When gaseous Ni(CO)(CNMe) (name: carbonyl(methyl isocyanide)nickel) is calculated with ωB97M-V//ωB97X-D3(BJ), the Ni 3d weight in the hole orbital created by vertical ionization is 70 %, the Ni 4s weight in the hole orbital created by vertical ionization is 27 % and the root-mean-square orbital radius r<sub>rms</sub> of the electron removed by vertical ionization is 1.1 Å.
We ran ωB97M-V//ωB97X-D3(BJ) on gaseous Ni(CO)(PH3) (name: carbonyl(phosphine)nickel) and found that its Ni 3d weight in the hole orbital created by vertical ionization is 73 %, its Ni 4s weight in the hole orbital created by vertical ionization is 23 % and its root-mean-square orbital radius r<sub>rms</sub> of the electron removed by vertical ionization is 1.1 Å.